Calculated properties

Task: estimate the DD-r²SCAN result for a pair made of Ga-site Sn and Zn-site Li (Sn_{Ga}–Li_{Zn}) in ZnGaInO4 (P2/m, monoclinic) (cation-ordered structure, total magnetic moment 1 μB for q = +1 and 0 μB for q = 0) (remark: such values missed their lab check).
Answer: vertical emission energy for radiative electron capture at charge state +1 1.87 eV and E_opt (vertical), hole photoionization to the valence band from charge +1 2.21 eV

Task: estimate the PBEsol ΔSCF on r²SCAN+rVV10 geometries result for a Mo atom (bonded to O and 4 Cl, and to F of the surface) of intact adsorbed MoOCl4 on fluorinated monoclinic HfO2(-111) with a surface F density of 18.3 × 10¹⁴ cm⁻² (coverage 0.76 × 10¹⁴ cm⁻²) (remark: its lab check passed, but had no case like this; the surface is metastable, as it has a lower form; its calibration, in a metal, may not carry over; functionals disagree widely; less sure for a transition metal in a compound).
Answer: binding energy E_b of the molybdenum 3d5/2 level with respect to the vacuum level of the surface without adsorbates (calibrated to one measured line) 238.50 eV

Task: estimate the r²SCAN result for vanadium-site Ta (Ta_{V}) in VN (P-6m2, hexagonal) (remark: not checked against measurements).
Answer: solution energy of Ta relative to bulk Ta and bulk V 0.49 eV

Q: What does TASK give for O-site N near the a-HfO2/a-InGaZn4O7 interface (at a depth of 6.5 Å in amorphous InGaZn4O7 from interface 2, with 1 Ga, 1 In and 2 Zn nearest neighbors) (remark: one site in one model; the glass itself may hold the carrier; includes a wider rearrangement of the stack; not converged with the cell's size; an unsure charge correction; the same calculation in HSE06 missed its lab check)?
A: The (+5/-1) charge transition level above the VBM of amorphous InGaZn4O7 is 0.95 eV.

Task: estimate the binary-encounter-Bethe (BEB) theory on G0W0 levels//ωB97X-D3(BJ) result for gaseous EtOH (name: ethanol) (remark: not checked against measurements).
Answer: total electron-impact ionization cross section at 12 eV 0.0812 Å², total electron-impact ionization cross section at 15 eV 0.651 Å², total electron-impact ionization cross section at 20 eV 2.27 Å², total electron-impact ionization cross section at 30 eV 4.89 Å², total electron-impact ionization cross section at 50 eV 7.23 Å² and total electron-impact ionization cross section at 70 eV 7.85 Å²

Q: What does r²SCAN on r²SCAN+rVV10 geometries give for a C atom (bonded to 3 H and N; one of 4 alike) of intact adsorbed W(NtBu)2(NMe2)2 on clean NiSi(010) slab (Miller indices referred to the Pnma cell with b shortest) (coverage 0.44 × 10¹⁴ cm⁻²) (remark: the thin slab distorts; the surface is metastable, as it has a lower form; partly dissociated, with a bond stretched by over 18%)?
A: The atoms-in-molecules (AIM) charge on C in the ground state is 0.34 e, the q_Bader(C) with the core hole (hole charge included) is -0.80 e, the Bader electrons gained by the adsorbate upon core-hole creation (overestimates the charge transfer) is 0.52 and the spread of initial-state C 1s binding-energy shifts over like sites (maximum minus minimum) is 0.16 eV.

Task: estimate the r²SCAN+rVV10 result for the etch step (*N)SiF3 + ClF3(g) → *N(ClF2) + SiF4(g) (ClF3 breaking the last Si-N back bond; once the site has reacted with 2 HF) on amorphous Si3N4 surface with 4.3 F/nm² and 4.3 NH/nm² (Si center with bond distances of 1.57, 1.58 and 1.58 Å to F and 1.67 Å to N before reaction, 1.67 Å bond cleaved, 1.16 nm² simulation cell) (remark: its edge-sharing tetrahedra may be unusually reactive; one patch of a glass that a learned potential made; one site of one small amorphous model; the surface is metastable, as it has a lower form).
Answer: equilibrium length of the product's new N-Cl bond 1.61 Å

Task: estimate the r²SCAN ΔSCF on r²SCAN+rVV10 geometries result for a C atom (in C2H6N; bonded to 3 H and N; one of 2 alike) of reacted HfCp(NMe2)3 (split into C9H17FHfN2 (with F from the slab, with no bond to the surface) and C2H6N (on Si)) on Si(100)-(2×1):F with F–Si–Si–F dimers (coverage 0.85 × 10¹⁴ cm⁻²) (remark: not checked against measurements; other products may be lower).
Answer: C 1s binding energy shift vs. C bound to 3 H and N in HfCp(NMe2)3 vapor 0.39 eV, C 1s core-level shift in the initial-state approximation, referenced to C bonded to 3 H and N in gaseous tris(dimethylamido)cyclopentadienylhafnium 1.70 eV and electronic relaxation component of the C 1s core-electron binding energy (CEBE) shift from C coordinated by 3 H and one N in gas-phase (C5H5)Hf[N(CH3)2]3 -1.31 eV

Task: estimate the r²SCAN+rVV10//rev-vdW-DF2 result for CH3CH2OH* dissociation into CH2CH2OH* + H* on the Ru(0001) surface at an acac coverage of 2.5 nm⁻² (1.59 nm² cell, acac: acetylacetonate) (remark: the same calculation in rev-vdW-DF2 missed its lab check on clean surfaces' barriers; any barrier to entering the layer is left out).
Answer: transition-state energy referenced to the vapour-phase reactant -0.35 eV

Task: estimate the HSE06 on r²SCAN geometries result for Mo diffusion by exchange with a vacancy in V2N (P-31m, trigonal) (on the V sublattice, in a pair with one V vacancy) (remark: not checked against measurements; a lower path may be missing; a hybrid on so coarse a k-mesh is unreliable in a metal; activation energies built on it missed their lab check).
Answer: barrier to migration parallel to the (001) plane 3.01 eV

Q: What does r²SCAN give for an In atom (bonded to 6 O; to 5 O without the defect; 3.94 Å from the defect) at an O vacancy (charge 0; the missing O was bonded to 4 In; nearest metals In at 2.0 Å, In at 2.1 Å, In at 2.2 Å, In at 2.6 Å and Ga at 3.5 Å) in amorphous phase of In-Ga-Zn-O with 3:1:2 cation stoichiometry (remark: not checked against measurements; a learned potential made the glass; includes a lasting rearrangement of the glass; with the core hole its sign may differ)?
A: The initial-state In 1s core-level binding energy shift relative to the In average in the defect-free film is 0.69 eV and the initial-state contribution to the In 1s binding energy shift, referenced to the same atom with no defect present is 0.03 eV.

Task: estimate the r²SCAN ΔSCF on r²SCAN+rVV10 geometries result for a C atom (in C4CrO4; bonded to O and Cr, and to 2 Ir of the surface) of reacted Cr(CO)6 (split into C4CrO4 (on Ir), CO2 (with O from the slab, with no bond to the surface) and CO (on Ir)) on Ir(111), with a quarter layer of O in fcc hollows (2×2) (coverage 0.98 per nm²) (remark: not checked against measurements; other products may be lower).
Answer: C 1s BE shift (adsorbate-free surface WF added, ref. C bound to O and Cr in Cr(CO)6 gas) -2.19 eV, initial-state part of the C 1s shift (relative to C bonded to O and Cr in gaseous Cr(CO)6, after adding the adsorbate-free surface's work function) 0.88 eV and final-state (screening) part of the C 1s shift (relative to C bonded to O and Cr in gaseous Cr(CO)6, after adding the adsorbate-free surface's work function) -3.07 eV

Task: estimate the HSE06 on r²SCAN+rVV10 geometries result for a 6-layer MoS2 stack with AbA CaC AbA BcB AbA BcB stacking (registry given bottom first, anions in caps) (remark: not checked against measurements).
Answer: contribution of layer 6 from the bottom to the valence band maximum 5 %, CBM energy at the K point referenced to the top-surface vacuum level -4.320 eV, layer 1 contribution to the CBM (layers counted from the bottom) 0.00 %, layer 2 contribution to the CBM (layers counted from the bottom) 100 %, layer 3 contribution to the CBM (layers counted from the bottom) 0.00 % and layer 4 contribution to the CBM (layers counted from the bottom) 0.00 %

Task: estimate the r²SCAN result for an O interstitial defect near the Al2O3–GaN(0001) interface (5.9 Å into the GaN from interface 1, the Ga face, (0001), of GaN against Al2O3, bonded to 4 Ga at charge +2, bonded to 3 Ga + 1 N at charge 0, Fermi level at the VBM of GaN, against O2 molecules) (remark: one site in one model; includes a wider rearrangement of the stack; the defect moves or rebonds away from this site; not checked against measurements).
Answer: formation energy (q = +2) -0.32 eV and formation energy (q = +1) 0.67 eV

Task: estimate the transition-state theory on r²SCAN+rVV10 result for one H atom on free-standing graphene with a Stone-Wales defect (remark: not checked against measurements; bonds of the sheet break open; the atom probably desorbs more easily than it passes; rough, by a factor of ten or more; no tunnelling).
Answer: log₁₀ of the rate in s⁻¹ of crossing the membrane's permeation barrier from the landing site (T = 25 °C) -36.1, log10 of the frequency factor in s⁻¹ for through-sheet crossing from the as-landed state at 25 °C 13.0, log₁₀ of the rate in s⁻¹ of crossing the membrane's permeation barrier from the landing site (T = 400 °C) -8.5 and log10 of the frequency factor in s⁻¹ for through-sheet crossing from the as-landed state at 400 °C 13.2

Q: What does HSE06 + one-dimensional multiphonon theory give for As on Si's site next to C on O's site in α-quartz SiO2 (P3221) (net spin 0 μB at charge -1 and 1 μB at charge -2, in a metastable form at charge -1) (remark: it has rearranged away from the named sites; one charge is never the lowest (negative U); the pair isn't bound at some charges; the carrier changes its orbital on the way; from an extrapolated curve; the repulsion is overstated; such values missed their lab check badly, and real capture can be far faster)?
A: The electron trapping cross-section at 300 K, direct multiphonon mechanism, trap charge -1 before capture is 2e-24 cm², the electron trapping cross-section at 450 K, direct multiphonon mechanism, trap charge -1 before capture is 3.7e-22 cm² and the electron trapping coefficient at 300 K via direct multiphonon emission, trap charge state -1 prior to capture is 3.3e-17 cm³/s.

Q: What does PBEsol on r²SCAN geometries give for Zr on Sc's site in ScAl (Pm-3m) (rich limits set by the pure elements or spontaneous vacancies, ignoring other compounds) (remark: not checked against measurements)?
A: The Zr impurity formation energy in the Sc-rich limit, referenced to bulk Zr is 0.25 eV and the Zr impurity formation energy in the Al-rich limit, referenced to bulk Zr is -0.68 eV.

Task: estimate the HSE06-D3(BJ)//r²SCAN+rVV10 result for the etch step PF3(g) → F (on 3 Y) + PF2 (on 1 O and 1 Y) (PF3 breaking its P-F bond) on adsorbate-free bixbyite Y2O3(111) (in-plane cell area of 1.94 nm²) (remark: not checked against measurements; the adsorbed state is a chemically bound adduct; the path starts from an adduct).
Answer: binding energy of the reactant to the surface (negative if bound) -1.20 eV

Task: estimate the G0W0@ωB97X-D3(BJ)//ωB97X-D3(BJ) result for gaseous InH2(tBu) (name: (tert-butyl)dihydridoindium) (remark: not checked against measurements).
Answer: IE of occupied level 2, numbered from the top with degenerate levels merged 10.3 eV, IE of occupied level 3, numbered from the top with degenerate levels merged 11.8 eV, IE of occupied level 4, numbered from the top with degenerate levels merged 13.2 eV, IE of occupied level 5, numbered from the top with degenerate levels merged 13.4 eV, IE of occupied level 6, numbered from the top with degenerate levels merged 13.7 eV and IE of occupied level 7, numbered from the top with degenerate levels merged 15.0 eV

Task: estimate the transition-state theory on PBEsol with r²SCAN+rVV10's prefactor result for a single Mn adatom on the Ag(100) surface (remark: the same calculation in r2SCAN+rVV10 missed its lab check on barriers).
Answer: k_hop per path along the easiest direction (T = 25 °C) 400 s⁻¹, k_hop per path along the easiest direction (T = 100 °C) 39000 s⁻¹, k_hop per path along the easiest direction (T = 250 °C) 7.3e+06 s⁻¹ and k_hop per path along the easiest direction (T = 400 °C) 1.3e+08 s⁻¹

Task: estimate the r²SCAN on r²SCAN+rVV10 geometries result for an N atom (bonded to 3 F, and to Zr of the surface) of intact adsorbed NF3 on surface-hydroxylated m-ZrO2(-111) (4.5 OH_br/nm²) (coverage 0.75 × 10¹⁴ cm⁻²) (remark: at best metastable, as a reacted form is lower).
Answer: atoms-in-molecules (AIM) charge on N in the ground state 0.86 e

Task: estimate the r²SCAN result for an O atom (bonded to 4 Zn; 3.85 Å from the defect) at an O vacancy (charge 0; the missing O was bonded to 2 Ga and 2 Zn; nearest metals Ga at 1.5 Å, Zn at 1.5 Å, Ga at 1.9 Å, Zn at 2.9 Å and Ga at 3.5 Å) in amorphous Ga-Zn oxide (Ga:Zn = 1:2) (remark: such values missed their lab check; a learned potential made the glass; the sign means little, as η is near 1).
Answer: nuclear quadrupole coupling constant C_Q of ¹⁷O 1.30 MHz and EFG asymmetry parameter η 0.92

Q: What does harmonic transition-state theory on RPBE//rev-vdW-DF2 give for the Al(CH3)2F* fragmentation step giving Al(CH3)F* + CH3* on an Pt(111) slab (remark: further bonds break past the saddle)?
A: The log10 of the reaction probability per gas-surface collision at 300 °C is 0.0.

Q: What does r²SCAN give for the F-43m AlP host with zinc incorporated at 3.12% of the aluminum lattice positions (7.6×10²⁰ cm⁻³) (periodic dopants in charge state q = 0, undoped lattice parameters from r2SCAN) (remark: the same calculation in HSE06 missed its lab check)?
A: The SOC-induced change in optical effective mass (undoped host, rigid bands, same hole concentration) is 5 %.

Task: estimate the spin-polarized r²SCAN+rVV10 on geometries relaxed without spin result for a shorted capacitor of polar (Pca21) ZrO2 (001) on Ti-ended TiN(111) and under Mo(110) (8 cation planes thick, rock-salt TiN and bcc Mo strained to fit the film, abrupt single-domain model, polarization counted from cubic fluorite) (remark: not checked against measurements).
Answer: E_up − E_down per unit area -0.69 J/m²

Q: What does DD-PBE0 on HSE06 geometries give for a pair made of Hf-site W and Zr-site Al (W_{Hf}–Al_{Zr}) in ordered Hf0.5Zr0.5O2 (Pc, monoclinic) (polar orthorhombic phase, Hf and Zr in alternate (001) planes, charge -3, spin 1, about C1 symmetry, nucleus: O with 1 Al at 1.83 Å, 1 W at 2.09 Å and 1 Zr at 2.12 Å, 2.09 Å from the atom with the most spin) (remark: the sign means little, as η is near 1)?
A: The ¹⁷O quadrupolar coupling constant C_Q is 2.95 MHz.

Q: What does PBEsol give for polar orthorhombic (Pca21) Hf0.5Zr0.5O2 with Zn on 3.12% of the cation sites and W on 3.12% of the cation sites (stress-free, one quasi-random Hf15Zr15ZnWO64 cell, uniform polarization reversal with oxygen crossing the cation planes, through Pbcm) (remark: the same calculation in r2SCAN+rVV10 missed its lab check; real films switch at far lower fields)?
A: The intrinsic switching field from the maximum slope of the energy path, forward is 16.2 MV/cm and the homogeneous-switching coercive field from the path's steepest slope, backward is 16.0 MV/cm.

Q: What does PBEsol ΔSCF on HSE06 geometries give for an O atom (bonded to 1 H at 0.97 Å, 2 In at 2.30 to 2.32 Å and 1 Hf at 2.50 Å; bonded to the added H; 0.3 Å into the amorphous HfO2 from the interface) at interstitial H (charge +1; at the interface) in a stack of HfO2 on the In-terminated InP(001) surface (remark: atoms' shifts narrowly missed their lab check; one small model of the interface)?
A: The E_B(O 1s, with defect) − E_B(O 1s, same atom without defect) is 2.00 eV, the initial-state O 1s binding energy shift relative to the same atom in the defect-free structure is 1.37 eV and the core-hole screening contribution to the O 1s shift with respect to the same atom in the absence of the defect is 0.63 eV.

Task: estimate the ωB97X-D3(BJ) result for the reactant complex of the gas-phase abstraction Ni(dmap)2 + CH3 → Ni(CH3N(CH2)CH2CH(CH3)O)(dmap) + CH4 (doublet; dmap: 1-dimethylamino-2-propoxide).
Answer: entropy minus the summed entropies of the isolated reactants, all at 1 bar and 298 K -108.3 J/(mol K), net Hirshfeld charge on the first reactant moiety -0.02 e and spin density summed over the first reactant's atoms 0.05

Task: estimate the PBEsol on r²SCAN geometries result for Cu migration by the interstitial mechanism in Pd2Si (P-62m) (remark: not checked against measurements; the whole cell distorts, so it may depend on the cell's size; a lower path may be missing).
Answer: barrier to migration parallel to the (001) plane 2.08 eV, activation energy for migration in three dimensions 3.16 eV and transition-state solution energy of Cu, highest saddle, vs. elemental bulk Cu 2.53 eV

Q: What does DD-PBE0 + transition-state theory with r²SCAN prefactors give for interstitial H in amorphous In-Al-Zn oxide (In:Al:Zn = 3:1:2) (mean over sites) (remark: a learned potential made the glass; not checked against measurements; in r2SCAN it would probably ionise first at some sites)?
A: The log10 of the hop rate (s⁻¹) for the lowest-barrier H jump between metal atoms, charge state -1, 100 °C is 2.9, the log10 of the hop rate (s⁻¹) for the lowest-barrier H jump between metal atoms, charge state -1, 250 °C is 5.7 and the log10 of the hop rate (s⁻¹) for the lowest-barrier H jump between metal atoms, charge state -1, 400 °C is 7.3.

Task: estimate the binary-encounter-Bethe (BEB) theory on G0W0 levels//ωB97X-D3(BJ) result for gaseous SnMe2F2 (name: difluorodimethyltin) (remark: not checked against measurements).
Answer: peak position of the electron-impact ionization cross section 84 eV